r²SCAN gives ruthenium monosilicide (space group Pm-3m) (under [111] uniaxial tensile stress) (remark: past the first instability in r2SCAN) a volumetric strain at a tensile strain of 10% of 3.8 %, a volumetric strain at a tensile strain of 12.5% of 4.9 %, a volumetric strain at a tensile strain of 15% of 6.0 %, a volumetric strain at a tensile strain of 17.5% of 7.0 %, a volumetric strain at a tensile strain of 20% of 8.0 % and a volumetric strain at a tensile strain of 22.5% of 9.0 %.

r2SCAN+rVV10 predicts that one Kr atom in a-SiO2 (guest stationary in the most stable position of one cell, its centre 3.05 Å from the nearest atom of the empty glass, nearest guest–host pair Kr–O at 3.13 Å) (remark: a learned potential made the glass) has a highest harmonic frequency of the guest (host atoms fixed) of 90 cm⁻¹, a harmonic vibrational frequency of the guest's 2nd highest mode with the glass atoms frozen of 60 cm⁻¹ and a 3rd highest guest harmonic frequency in the frozen-host approximation of 40 cm⁻¹.